When TlSn2Sb [I-42d] is calculated with r²SCAN, the computed energy band gap is 0.00 eV. We ran G0W0 with spin-orbit coupling on TlTa4Sb11O32 [P1] and found that its computed energy band gap is 2.92 eV. We ran evGW0 on Sr2Cd2P2Se [R-3m] and found that its computed energy band gap is 2.09 eV. When Hf11MoN16 [P2] is calculated with HSEsol, the computed energy band gap is 0.84 eV. We ran r²SCAN on KAg2Au3 [P6/mmm] and found that its computed energy band gap is 0.00 eV. We ran GW (G₀W₀@r²SCAN) on Ca2BeAs2 [Ibam] (start: r²SCAN) and found that its computed energy band gap is 1.72 eV. We ran r²SCAN on NaTa12Nb4W5Se2 [P4/mmm] and found that its computed energy band gap is 0.00 eV. When In7GaAl8As16 [P-4] is calculated with HSE, the computed energy band gap is 1.63 eV. When BaRu2Sb2 [I4/mmm] is calculated with r²SCAN+rVV10, the computed energy band gap is 0.00 eV. We ran HSE on Mg3BeTe4 [Pmn21] and found that its computed energy band gap is 3.34 eV. We ran HSE on CsPrF4 [R-3m] (remark: 4f levels left out) and found that its computed energy band gap is 8.47 eV. When Be4TiN4 [P2/c] is calculated with HSE, the computed energy band gap is 2.34 eV.